Calculated properties

MnFe4Co6Si (space group C2/m) by r2SCAN meta-GGA => largest atom-resolved magnetic moment 3.34 Bohr magnetons, μ0M 2.13 T, absolute DOS spin polarization at EF 64 %, energy by which FM order is favored over the best competing order 139 meV per magnetic atom
NiAs-type NiTe (space group P63/mmc) by r2SCAN meta-GGA (remark: the magnetic order is undecided) => largest atom-resolved magnetic moment 0.46 Bohr magnetons, μ0M 0.00 T, absolute DOS spin polarization at EF 0.00 %, energy by which FM order is favored over the best competing order -2 meV per magnetic atom
TiAgAl (space group P2/m) by r2SCAN meta-GGA => largest atom-resolved magnetic moment 0.76 Bohr magnetons, μ0M 0.00 T, absolute DOS spin polarization at EF 0.00 %, energy by which FM order is favored over the best competing order -18 meV per magnetic atom
Gd4Lu2Al9SiO23N (space group C2) by r2SCAN meta-GGA (remark: the magnetic order is undecided) => largest atom-resolved magnetic moment 6.87 Bohr magnetons, μ0M 0.00 T, energy by which FM order is favored over the best competing order -1 meV per magnetic atom